tetragonal Ta$_{2}$Co intermetallic (I4/mcm, No. 140), (001) in-plane biaxial strain of +1%; GGA-PBE; ε$_{⊥}$ (normal to the (001) plane): -0.783 %
monoclinic Sn$_{2}$Ge$_{2}$STe$_{3}$ (Cm, No. 8), (010) in-plane biaxial strain of +2%; PET-MAD-S 1.6 (machine-learned potential); volume per atom: 29.5 Å³/atom
monoclinic indium gallium phosphide (InGa$_{5}$P$_{6}$) (Cm, No. 8), (001) in-plane biaxial strain of +1.5%; GGA-PBE (remark: doubtful); direction-averaged optical dielectric constant: 11.12; directionally averaged long-wavelength refractive index: 3.335
WVS₄ (P6̄m2, #187); LDA (VWN); DOS within ~0.2 eV of E$_{F}$: 0.505 states/eV per atom; maximum site-projected spin moment: 0.000 Bohr magnetons